Computed values

formula & symmetry & functional & formation enthalpy [eV per atom] \\
\hline
A15 Cr3Os & - & DFT-PBE & 0.0 \\
monoclinic BeCu3S4Y & Pc & DFT-PBE & -0.8 \\
monoclinic Cl6CrNb & C2 & r2SCAN+U+rVV10 & -1.4 \\
orthorhombic Br2S2 & Aea2 & r2SCAN+D4 & -0.1 \\
monoclinic CrKO8Se2 & C2/m & DFT (r2SCAN) & -1.3 \\
hexagonal BaBiRb & P6_3/mmc & r2SCAN+rVV10 & -0.9 \\
orthorhombic K2NaO4V & Ccc2 & DFT (r2SCAN) & -2.3 \\
orthorhombic Br3RbSr & Pnma & DFT-PBE & -2.0 \\
cubic CaCl3Rb & - & DFT (r2SCAN) & -2.6 \\
Ba2MnTcO6 & P-3m1 & r2SCAN+U & -2.5 \\
orthorhombic Ge4Hf3Ni4 & Immm & DFT (r2SCAN) & -0.7 \\
cubic LiSe2Sm & Fd-3m & DFT-PBE & -1.7 \\
tetragonal LuTe4Tl2Y & I-42m & r2SCAN+rVV10 & -1.0 \\
CaC2O5 & Fdd2 & DFT-PBE & -1.8 \\
hexagonal BaO6Sb2 & P6_3/mcm & r2SCANh & -2.1 \\
Mg(BF4)(HF2) & Cmme & r2SCAN+rVV10 & -3.0 \\
rhombohedral Cl15La2Tl3 & R32 & r2SCAN+rVV10 & -1.6 \\
Cs2SeS2 & Cmc21 & DFT-PBE & -0.8 \\
monoclinic BaF5Mo & C2/c & r2SCAN+U & -3.4 \\
monoclinic Cl5CuK3 & C2/c & r2SCAN+rVV10 & -1.8 \\
monoclinic CuFe2NaS4 & P2_1 & DFT (r2SCAN) & -0.7 \\
SrLa3MgAlO8 & Amm2 & DFT (r2SCAN) & -3.5 \\
rhombohedral Au4Bi3Cs13 & R3 & DFT-PBE & -0.3 \\
orthorhombic AsRhS & Pca2_1 & DFT (r2SCAN) & -0.7 \\